PbSSeSn in R3m by r2SCAN meta-GGA (remark: without LO-TO splitting) → highest zone-center phonon 228 cm-1
Mg2Ni4AsP3 in Amm2, +3.6% shear strain between [100] and [001] by MACE-MPA-0 (machine-learned potential) (remark: without LO-TO splitting) → highest zone-center phonon 445 cm-1
As2CsK2Rb3 in P3m1, +1% uniaxial strain along [0001] by SevenNet-0 (machine-learned potential) (remark: without LO-TO splitting) → highest zone-center phonon 95 cm-1
O4TaY in I-4m2 by DFT (PBEsol) (remark: without LO-TO splitting) → highest zone-center phonon 707 cm-1 [lab value: O4TaY (M fergusonite (monoclinic)): highest zone-centre phonon = 825 cm⁻¹ (Raman-active modes only, Raman spectroscopy)]